{"formula": "β-Si3N4(0001) with 6.0 NH2 and 6.0 NH per nm²", "case": "reaction N-H* + FeCp2 → N-Fe(C5H5)* + CpH (first ligand exchange), 1.50 nm² cell", "xc": "RPBE//r²SCAN+rVV10", "remark": "r2SCAN+rVV10 missed its lab check on barriers; a spin crossing wasn't calculated; its electronic state is in doubt", "transition-state energy relative to the adsorbed state [eV]": 3.75, "transition-state energy relative to the separated reactants [eV]": 3.99, "barrier for the back reaction of the adsorbed products [eV]": 1.45, "overall reaction barrier, maximum energy rise from any state to a subsequent state, including product desorption [eV]": 3.99}
{"formula": "orthorhombic GeSe", "case": "Bi incorporated on the Ge sublattice (Bi(Ge)), in the growth that favours it most, with chemical potentials relative to the elements of -0.42 eV for Bi and 0 eV for Ge", "xc": "r²SCAN+rVV10 with HSE06 band edges", "remark": "the defect may not keep this charge in a larger cell; not checked against measurements", "defect formation energy at the valence band maximum (q = -2) [eV]": 3.92}
{"formula": "gaseous GeF4", "case": "name: germanium tetrafluoride", "xc": "binary-encounter-Bethe (BEB) theory on G0W0 levels//ωB97X-D3(BJ)", "remark": "not checked against measurements", "electron-impact total ionization cross section (TICS) at 20 eV [Å²]": 0.675, "electron-impact total ionization cross section (TICS) at 30 eV [Å²]": 2.82, "electron-impact total ionization cross section (TICS) at 50 eV [Å²]": 5.24, "electron-impact total ionization cross section (TICS) at 70 eV [Å²]": 6.32, "electron-impact total ionization cross section (TICS) at 100 eV [Å²]": 6.85, "electron-impact total ionization cross section (TICS) at 200 eV [Å²]": 6.36}
{"formula": "S-covered TiN(100) at a coverage of 11.2 S atoms/nm², starting from the clean surface", "case": "reaction 1/2 S2(g) → S(surface), 0.71 nm² cell", "xc": "rev-vdW-DF2//r²SCAN+rVV10", "remark": "not checked against measurements; a rebuilt layer, which a real surface needn't reach", "average reaction energy from zero to this coverage [eV]": -1.07, "average reaction energy from 8.4 per nm² to this coverage [eV]": -0.83}
{"formula": "ceria (CeO2)", "sg": "Fm-3m, cubic", "case": "Rh incorporated on the Ce sublattice (Rh(Ce))", "xc": "r²SCAN", "dNN(Rh–O) at q = +5 [Å]": 1.93, "displacement of Rh from the lattice site in charge state +5 [Å]": 0.50, "dNN(Rh–O) at q = +4 [Å]": 1.92, "displacement of Rh from the lattice site in charge state +4 [Å]": 0.47, "dNN(Rh–O) at q = -1 [Å]": 2.13, "displacement of Rh from the lattice site in charge state -1 [Å]": 0.00}
{"formula": "Au_Si with additional H near the interface of HfO2/SiO2 on strained Si0.75Ge0.25(001) (strained to Si)", "case": "3.0 Å into the Si0.75Ge0.25 from interface 1, the upper (001) face of Si0.75Ge0.25 against SiO2", "xc": "r²SCAN", "remark": "one site in one model; not checked against measurements", "H binding energy (positive if bound) relative to interstitial H 6.6 Å into Si0.75Ge0.25, Fermi level at the Si0.75Ge0.25 VBM [eV]": 1.07, "E_bind(H) w.r.t. H_i 6.6 Å into Si0.75Ge0.25, positive if bound, EF = E_midgap of Si0.75Ge0.25 [eV]": 1.18, "binding energy (bound if positive) versus interstitial H at a depth of 6.6 Å in Si0.75Ge0.25, Fermi energy at the CBM of Si0.75Ge0.25 [eV]": 0.82}
{"formula": "ordered AlSb0.75As0.25", "sg": "P-43m, cubic", "case": "La incorporated on the Al sublattice (La(Al)), an ordered alloy, with the pure elements as reservoirs", "xc": "HSE", "remark": "a hybrid suits this metal reservoir poorly; not checked against measurements", "defect formation energy with EF halfway between the VBM and CBM [eV]": 0.00, "most stable charge state with the Fermi level at midgap [e]": 0.00, "defect formation energy at the valence band maximum (q = 0) [eV]": 0.00}
{"formula": "a-Si2N2O slab carrying 1.7 NH2, 3.4 OH and 3.4 NH per nm² of surface", "case": "etch step (*NH)2(*O)SiF + HCl(g) → (*NH)2SiClF + *OH (HCl breaking the Si-O back bond), at the Si that starts bonded to F at 1.59, O at 1.64, N at 1.69 and N at 1.71 Å, whose 1.64 Å bond breaks, 1.18 nm² cell", "xc": "RPBE//r²SCAN+rVV10", "remark": "r2SCAN+rVV10 missed its lab check on barriers; a higher saddle may lie on the way; its edge-sharing tetrahedra may be unusually reactive; one patch of a glass that a learned potential made; one site of one small amorphous model; the surface is metastable, as it has a lower form", "transition-state energy relative to the separated reactants [eV]": 1.65, "Ea (reverse) [eV]": 1.45}
{"formula": "aqueous-phase attack of the OH⁻ ion that cleaves the Si–N bond of Si(NH2)3-NH2 (a cluster representing silicon nitride)", "case": "6 further explicit waters, etchant at 1 mol/L, associative path", "xc": "r²SCAN-D4/SMD//B3LYP-D4", "remark": "this method missed its lab check; ωB97M-V's Si-N barriers are far below those from measured etch rates", "ΔG‡ at 25 °C (maximum rise in G from the reactants or any prior minimum) [kJ mol⁻¹]": 49.8, "log10(k_Eyring/s⁻¹) per bond at 25 °C with 1 mol/L etchant": 4.1}
{"formula": "amorphous HfO2 on monolayer WSe2", "case": "O atom (bonded to 3 Hf at 1.98 to 2.24 Å; 2.0 Å from the defect's centre; 1.4 Å into the amorphous HfO2 from the interface) at an O vacancy (charge +2; 1.5 Å into the amorphous HfO2 from the interface) in a stack", "xc": "PBEsol ΔSCF on HSE06+D3(BJ) geometries", "remark": "atoms' shifts narrowly missed their lab check; one small model of the interface; includes a wider rearrangement of the stack", "O 1s BE shift (reference: mean peak position inside the amorphous HfO2, defect absent) [eV]": 0.31, "initial-state component of the O 1s binding-energy shift, referenced to the average peak position inside the pristine a-HfO2 [eV]": 0.49, "O 1s binding energy shift arising from final-state effects, relative to the average line inside the amorphous HfO2 in the absence of the defect [eV]": -0.18}
{"formula": "Sn–O bond cleavage by F⁻ in the tin silicate cluster model Sn(OH)3-OSi(OH)3 in aqueous solution", "case": "3 further explicit waters, etchant at 1 mol/L, a path on which the metal first binds the new group", "xc": "PBE0-D3(BJ)/SMD//B3LYP-D4", "remark": "this method missed its lab check; includes the metal's uptake of water; the metal may hold too few waters; forms with a further bridge, which can be much lower, were left out", "Gibbs free energy of the reactant complex relative to the separated reactants at 25 °C [kJ mol⁻¹]": -47.5}
{"formula": "PdSi", "sg": "Pnma, orthorhombic", "case": "MnP-type structure, axes b < a < c, in tension along [100], other stresses relaxed", "xc": "RPBE", "tensile Cauchy stress σ at a strain of 1% [GPa]": 1.28, "tensile Cauchy stress σ at a strain of 2.5% [GPa]": 2.37, "tensile Cauchy stress σ at a strain of 5% [GPa]": 5.18, "tensile Cauchy stress σ at a strain of 7.5% [GPa]": 7.00, "tensile Cauchy stress σ at a strain of 10% [GPa]": 8.54, "tensile Cauchy stress σ at a strain of 12.5% [GPa]": 10.1}
{"formula": "gaseous AsHEt", "case": "name: ethylhydridoarsenic", "xc": "binary-encounter-Bethe (BEB) theory on G0W0 levels//ωB97X-D3(BJ)", "remark": "this method missed its lab check", "peak total electron-impact ionisation cross-section [Å²]": 10.8}
{"formula": "amorphous In-Ga-Zn-O (In:Ga:Zn = 1:4:1)", "case": "Ga atom (neighbours O at 1.80, 1.84, 1.88 and 1.90 Å; nearest metal Ga at 2.87 Å; 1.88 Å from the defect) at an O vacancy (charge +2; the missing O was bonded to 2 Ga and 1 Zn; nearest metals Ga at 1.9 Å, Zn at 2.1 Å, Ga at 2.6 Å, Ga at 3.4 Å and Ga at 3.4 Å)", "xc": "LAK ΔSCF on r²SCAN geometries", "remark": "not checked against measurements; a learned potential made the glass; includes a lasting rearrangement of the glass; without the cell's charged background, about 0.2 eV higher per unit of positive charge", "EB(Ga 2p) − ⟨EB(Ga 2p, defect-free film)⟩ [eV]": 0.36}
{"formula": "α-cristobalite SiO2(101) surface with 4.9 single silanol groups per nm²", "case": "C atom (in C4H13MoN2O; bonded to 3 H and N; one of 4 alike) of the adsorbed product of the step O-Mo(NMe2)3* + H2O → O-Mo(NMe2)2(OH)* + HNMe2 (earlier: Mo(NMe2)4 binds at O-H and loses NMe2 as HNMe2), coverage 0.61 per nm²", "xc": "PBEsol ΔSCF on r²SCAN+rVV10 geometries", "remark": "its lab check passed, but had no case like this; not fully relaxed in its magnetic state; the product may have lower forms", "C 1s BE (vs. E_vac of the adsorbate-free surface, one-point calibration to experiment) [eV]": 290.96}
{"formula": "ZrSi2", "sg": "Cmcm, orthorhombic", "case": "one extra P atom, having taken the site of one Si, which it pushed off", "xc": "r²SCAN", "remark": "a host atom left its site as it relaxed", "point-defect relaxation volume from a 216-site supercell calculation [Å³]": 15.7, "nearest defect atom–Si distance [Å]": 2.35, "QTAIM charge of the P defect atom [e]": -1.33}
{"formula": "reaction Hf(CH3O)(MeCp)2(CH3)(NH3)* → Hf(CH3O)(MeCp)2(CH3)(NH2)* + H* on Hf/N-terminated HfN(100)", "xc": "RPBE//rev-vdW-DF2", "remark": "the barrier may be too low, as DFT didn't follow the whole path; the barrier may be far too high, as the path may not begin at the reactant's lowest pose", "activation energy from the adsorbed reactant [eV]": 1.16}
{"formula": "N2O* → NO* + N* on Mo(110) precovered with 2.9 (CH3)3CN/nm²", "case": "1.75 nm² cell", "xc": "harmonic transition-state theory on optB88-vdW//rev-vdW-DF2", "remark": "the same calculation in rev-vdW-DF2 missed its lab check on clean surfaces' barriers", "log10 kb (s⁻¹ per site, unit coverages) at 300 °C": -10.2, "log10 of the reactive sticking probability at 300 °C, assuming no blocking by the layer": 0.0}
{"formula": "bixbyite In2O3(111) with a bridging hydroxyl coverage of 3.4 OH/nm²", "case": "reaction O-H* + GaCl3 → O-GaCl2* + HCl (first ligand exchange), 1.78 nm² cell", "xc": "rev-vdW-DF2//r²SCAN+rVV10", "remark": "not checked against measurements", "adsorption energy of the reactant before it reacts (negative values mean binding) [eV]": -2.28}
{"formula": "the gas-phase protolysis Sn(CH3)2F2 + HF → Sn(CH3)F3 + CH4", "xc": "PW6B95-D3(BJ)//ωB97X-D3(BJ)", "remark": "the same calculation in ωB97M-V missed its lab check on activation energies", "activation enthalpy ΔH‡ at 298 K for the singlet pathway from isolated reactants [kJ mol⁻¹]": 94.4}
{"formula": "InP", "sg": "F-43m, cubic", "case": "substitutional Be on the In site at a perfect screw dislocation, Burgers vector 1/2⟨110⟩, line along ⟨110⟩, core structure: glide set, reconstructed with a double period, one defect per 16.7 Å of line", "xc": "r²SCAN", "remark": "this method missed its lab check in Si", "dislocation binding energy for a Fermi level 0.25 eV above the valence band maximum, positive if attractive [eV]": 1.06, "dislocation binding energy for a Fermi level 0.93 eV above the valence band maximum, positive if attractive [eV]": 0.24}
{"formula": "ordered Hf0.5Zr0.5O2", "sg": "Pc, monoclinic", "case": "defect pair of Al incorporated on the Hf sublattice and W incorporated on the Hf sublattice (Al(Hf)–W(Hf)), polar orthorhombic phase, Hf and Zr in alternate (001) planes, charge -1, spin 1, about C1 symmetry, nucleus: Zr with 7 O at 2.09 to 2.29 Å, 3.38 Å from the atom with the most spin", "xc": "DD-PBE0 on HSE06 geometries", "remark": "hardly checked against measurements for such a metal; the isotropic part lacks core polarization", "axial hyperfine parameter b of ⁹¹Zr (defined by A∥ = a + 2b) [MHz]": -0.55}
{"formula": "BaZrO3-based perovskite alloy with 1 Al on the Zr sublattice and 1 F on the O sublattice per 8 formula units", "case": "lowest arrangement found, stress-free, space group P4, pseudocubic axes a ≤ b ≤ c", "xc": "r²SCAN+rVV10", "remark": "not checked against measurements; its symmetry isn't settled; includes local shifts around the defects", "mean Zr polar displacement ⟨ua⟩ [Å]": 0.000, "average polar shift of Zr in the b direction [Å]": 0.000, "mean polar displacement Δ_Zr along c [Å]": 0.037, "ionic contribution to the polarization based on formal charges [μC/cm²]": 2.6}
{"formula": "amorphous gallium-zinc oxide (1:5 Ga:Zn)", "case": "O atom (bonded to 1 Ga and 3 Zn at 1.89 to 2.06 Å), defect-free, quenched sample 7", "xc": "r²SCAN", "remark": "such values missed their lab check; a learned potential made the glass; the sign means little, as η is near 1", "¹⁷O QCC (C_Q) [MHz]": 2.42, "EFG asymmetry parameter η": 0.98}